Calculated properties

Within ωB97X-D3(BJ), gaseous Nb(NtBu)Br3⁻ (doublet, anion of: tribromo(tert-butylimido)niobium) is found to have a Nb-N internuclear distance of 1.742 Å, a niobium–bromine distance (centre to ligand) of 2.546 Å, a smallest ∠(Br–Nb–Br) of 96 deg, a maximum Br-Nb-Br angle of 116 deg, a smallest Br–Nb–N valence angle of 105 deg and a θ_max(Br–Nb–N) of 115 deg.

the gas-phase ligand exchange NbH3Cp2 + SiH3N(CH3)2 → NbH2(N(CH3)2)Cp2 + SiH4 was studied in ωB97X-D3(BJ), where its newly formed Nb–N bond distance in product 1 equals 2.09 Å, its Mayer bond order (MBO) of the newly formed Nb–N bond in the first product equals 0.85, its Hirshfeld charge q(Nb) in the first product equals 0.55 e, its r(Si–H) for the bond formed in the second product equals 1.48 Å, its MBO of the newly formed Si–H bond in product 2 equals 0.96 and its charge on the silicon centre in the second product by Hirshfeld partitioning equals 0.29 e.